First-principles data

Calculations on the gas-phase electron-impact dissociative ionization BClBr2 + e⁻ → Cl⁺ + BBr2 + 2e⁻ with B2GP-PLYP-D3(BJ)//ωB97X-D3(BJ) (remark: not checked against measurements) yield a thermochemical threshold energy at 0 K of 17.85 eV.